rhombohedral GaBNSb [R3m, #160], (112̄0) surface plane, 3.5 Å thick film by SevenNet-l3i5 (machine-learned potential) => surface energy 0.2 J/m^2
trigonal Mg₃P₂ [P3̄m1, #164], (112̄0) surface plane, 8.3 Å thick film by PET-OMat-S (machine-learned potential) => surface energy 0.8 J/m^2
tetragonal GaAlN₂ [P4̄m2, #115], (100) surface plane, 11.0 Å thick film by DFT-PBEsol => surface energy 2.2 J/m^2
ilmenite ZnSnO₃, (101̄1) surface plane, 8.9 Å thick film by PBE+D3 => surface energy 2.0 J/m^2
monoclinic Ru₅Rh [C2/m, #12], (100) surface plane, 19.6 Å thick film by PET-OMat-S (machine-learned potential) => surface energy 2.5 J/m^2
tetragonal TiCu [P4/mmm, #123], (110) surface plane, 5.6 Å thick film by PET-MAD-S 1.6 (machine-learned potential) => surface energy 2.0 J/m^2
monoclinic MgZn₃O₄ [Cm, #8], (010) surface plane, 4.9 Å thick film by PET-MAD-S 1.6 (machine-learned potential) => surface energy 1.3 J/m^2
orthorhombic MgGeN2 [Pna21], (100) surface, 8.3 Å film by MACE-MPA-0+D3(BJ) (machine-learned potential) => surface energy 2.1 J/m^2
orthorhombic YbH₂ [Pnma, #62], (100) surface plane, 11.3 Å thick film by DFT-PBEsol => surface energy 0.8 J/m^2
V2CN [P4/mmm], (110) surface, 4.1 Å film by DFT-PBEsol (remark: doubtful: it includes the strain energy of another functional's geometry) => surface energy 1.5 J/m^2
rhombohedral Pb₂SeTe [R3̄m, #166], (112̄0) surface plane, 6.8 Å thick film by PET-OMat-S (machine-learned potential) => surface energy 0.4 J/m^2
rhombohedral PbSnTe₂ [R3̄m, #166], (112̄0) surface plane, 4.5 Å thick film by DFT-PBE => surface energy 0.2 J/m^2